{"formula": "Au3Cr", "sg": "P6_3/mmc", "case": "spins 90° spiral", "xc": "DFT (PBEsol)", "density of states within about 0.4 eV of the Fermi energy [states/eV per atom]": 0.475, "maximum spin magnetic moment on a single atom [μ_B]": 3.567, "magnetic energy difference ΔE vs. the FM-start calculation [meV per Cr atom]": -86.98}
{"formula": "TlNi5As", "sg": "P4/mmm", "case": "on the lattice of Ni5AlAs", "xc": "DFT (r2SCAN)", "mean nearest-neighbour (NN) spacing [angstrom]": 2.333, "Tl-site bond length averaged over the 12 nearest neighbours [angstrom]": 2.573}
{"formula": "GaCuU", "sg": "P6_3/mmc", "xc": "SevenNet-0 (machine-learned potential)", "volume [Å³/atom]": 17.6}
{"formula": "CoAu2Cu3Sn6", "sg": "P3m1", "xc": "DFT (r2SCAN)", "unit-cell parameter a [angstrom]": 4.151, "cell length c [angstrom]": 15.69, "density ρ [g/cm^3]": 9.615, "mean nearest-neighbour (NN) spacing [angstrom]": 2.621}
{"formula": "Pd2Si (dipalladium silicide)", "sg": "P-62m", "xc": "DFT (LDA)", "density of states within about 0.2 eV of the Fermi energy [states/eV per atom]": 0.203}
{"formula": "Mg2SeS", "sg": "Pmc21", "xc": "GW (G0W0 from PBEsol)", "theoretical band-gap energy [eV]": 4.46}
{"formula": "Mg3Al2S6", "sg": "R3", "case": "on the lattice of Mg3Al2Se6", "xc": "hybrid DFT (HSE06)", "bulk modulus K [GPa]": 28}
{"formula": "Cd4Fe5Mn", "sg": "P4/mmm", "xc": "DFT (PBEsol)", "volume [Å³/atom]": 14.3}
{"formula": "HgK4P2", "sg": "R-3m", "case": "-0.5% biaxial strain in the (11-20) plane", "xc": "DFT (r2SCAN)", "theoretical band-gap energy [eV]": 1.31}
{"formula": "TiMg2SiN4", "sg": "Pm", "xc": "PBEsol+DMFT", "maximum long-time d-shell magnetic moment in the paramagnetic phase [μ_B]": 0.000, "largest instantaneous d-shell moment m_inst [μ_B]": 1.322}
{"formula": "Ge2Si11C", "sg": "Imm2", "case": "+2.4% biaxial strain in the (100) plane", "xc": "DFT (PBEsol)", "volume [Å³/atom]": 19.3}
{"formula": "CdPd7", "sg": "Fm-3m", "xc": "OFR2", "remark": "doubtful", "density of states within about 0.2 eV of the Fermi energy [states/eV per atom]": 1.429}